Calculated properties

HISS gives ZnAl2SiN4 (space group I-42m) a calculated band gap by HISS of 5.24 eV and a calculated excess of the least direct gap over the band gap by HISS of 0.24 eV.